Simulation summary

the yttrium indium scandium nitride YIn2ScN4 in Pm was studied in GGA-PBEsol, where its polycrystalline transverse sound velocity equals 2.703 km s⁻¹ and its θD from elastic constants equals 362.4 K.
Na2GeBrCl3 in Amm2 was studied in GGA-PBEsol, where its polycrystalline transverse sound velocity equals 1.862 km s⁻¹ and its θD from elastic constants equals 208.6 K.
Within PET-MAD-S 1.6+D3(BJ) (machine-learned potential), Fr2Rb2Ag4Te3Se in Cm is found to have a polycrystalline transverse sound velocity of 1.488 km s⁻¹ and a θD from elastic constants of 151.5 K.
Within GGA-PBEsol, Mn5Al intermetallic in P4/mmm is found to have a polycrystalline transverse sound velocity of 3.618 km s⁻¹ and a θD from elastic constants of 542.1 K.
the rubidium lead zinc sulfide Rb2PbZn2S4 in C2/m was studied in GGA-PBEsol, where its polycrystalline transverse sound velocity equals 1.950 km s⁻¹ and its θD from elastic constants equals 219.4 K.
Ca2MgPAs in Cmc21 was studied in r²SCAN, where its polycrystalline transverse sound velocity equals 3.450 km s⁻¹ and its θD from elastic constants equals 391.4 K.
PbSiGe6 in I-4 was studied in SevenNet-l3i5 (machine-learned potential), where its polycrystalline transverse sound velocity equals 2.035 km s⁻¹ and its θD from elastic constants equals 231.3 K.
the barium yttrium silver sulfide BaYAgS3 in Cmcm was studied in GGA-PBEsol, where its polycrystalline transverse sound velocity equals 2.421 km s⁻¹ and its θD from elastic constants equals 281.1 K.